Q: What does r²SCAN give for zinc blende Si0.5Ge0.5 (strained +2.4% in shear between [001] and [110])?
A: The energy relative to the unstrained cell is 2.981 meV/atom and the shear stress is 1.863 GPa.